DFT results

crystal	space group	system	functional	result
TiSnF6	R-3	-	r²SCAN+U	shear modulus 9 GPa; Young's modulus 21 GPa
Ni2GaAs	Pmn21	-	r2SCAN meta-GGA	incompressibility 143 GPa
YBiIrO5	C2/m	-	r²SCAN+rVV10	formation energy from the elements -2.0 eV per atom
MgCr2S4	C2/m	-	r²SCAN+rVV10	volume per atom 18 Å^3/atom
Ba2NiGe2P5	P1	-	the learned potential PET-OMATPES, at its own relaxed structure and not DFT's	V0 (MLIP-relaxed structure) 24.44 Å^3/atom; MLFF-predicted E_form after MLFF relaxation -0.556 eV per atom; ML-potential decomposition energy (negative if stable, all structures relaxed with the same potential) 189 meV per atom
VPd2	C2/c	double counting: fixed, bands: pbesol, kelvin: 600	PBEsol+DMFT at 600 K with a fixed double counting	magnetic-ion PDOS normalized to the total DOS at the poorer DMFT gap edge (0 when the gap is absent or determined by a wide band) 0.00 %
(102)-oriented Hf2MnCo surface	P4/mmm	-	r2SCAN meta-GGA	E_vac − EF 4.2 eV
LiTa12O12	Im-3m	-	r2SCAN meta-GGA	shear modulus 172 GPa; Young's modulus 428 GPa
NaCu2O4	I41/a	-	r2SCAN meta-GGA	max. atomic moment 0.19 μ_B; saturation magnetization 0.15 T; absolute value of the spin polarization at EF 100 %; ferromagnetic stabilization energy relative to the lowest competing magnetic order 6 meV per magnetic atom
β-boron oxide	Cmc21	ion: O, by: vacancy, directions: 1	r²SCAN (on a learned potential's structures, which DFT didn't relax again where its forces were small, with any size correction from that potential's own relaxations)	O vacancy migration barrier along the lowest-energy path 2.47 eV
CsLiMn2P2	P4/nmm	-	r²SCAN+rVV10	max. atomic moment 3.83 μ_B; saturation magnetization 0.00 T; ferromagnetic stabilization energy relative to the lowest competing magnetic order -493 meV per magnetic atom
LiFe5O8	P4332	-	r2SCAN meta-GGA	magnitude of the magnetoelastic coupling constant b (r2SCAN) 1.10 MJ/m³